{"formula": "N diffusion toward the bulk at the Mo/Si-terminated (110) face of MoSi2 in its tetragonal form", "case": "initial state: most stable subsurface site down to 2.15 Å, final state: most stable site 2.15–4.3 Å deep, moving atom: the most weakly adsorbed of 3 N per cell (5.6 nm⁻²), others remain adsorbed", "xc": "RPBE on rescaled rev-vdW-DF2 geometries", "remark": "not checked against measurements; metastable, as a structure with another adatom moved lies lower; not the effective barrier, as the route passes a lower minimum that would trap the atom", "energy of the saddle point relative to the starting site (without zero-point energy) [eV]": 2.21}
{"formula": "near-surface outward diffusion of atomic N in the Al-terminated NiAl(100) slab", "case": "10.6 N/nm² adlayer (7/cell), weakest-bound atom, 2.15–4.3 Å deep → subsurface ≤ 2.15 Å deep, most stable site of each range, rest on the surface", "xc": "RPBE on rescaled rev-vdW-DF2 geometries", "remark": "not checked against measurements; not the effective barrier, as the route passes a lower minimum that would trap the atom", "energy of the saddle point relative to the starting site (without zero-point energy) [eV]": 2.74}
{"formula": "B diffusion into the Ni/Si-terminated NiSi(010) surface", "case": "cell convention b < a < c, B, 1.7 nm⁻², most stable site with depth d ≤ 2.15 Å → most stable site with 2.15 Å ≤ d ≤ 4.3 Å", "xc": "rev-vdW-DF2", "remark": "not checked against measurements; a host atom moved far off its site; metastable, as a structure with a displaced host atom lies over 1 eV lower; the saddle leads to a state with a displaced host atom; not the effective barrier, as the route passes a lower minimum that would trap the atom", "energy of the saddle point relative to the starting site (without zero-point energy) [eV]": 0.56}
{"formula": "outward S diffusion at W(100)", "case": "1.2 S atoms/nm², from the most stable site 2.15–4.3 Å below the surface to the most stable surface site", "xc": "r2SCAN+rVV10 on rescaled rev-vdW-DF2 geometries", "remark": "not checked against measurements; a host atom moved far off its site; the saddle leads to a state with a displaced host atom; not the effective barrier, as the route passes a lower minimum that would trap the atom", "energy of the saddle point relative to the starting site (without zero-point energy) [eV]": 0.62}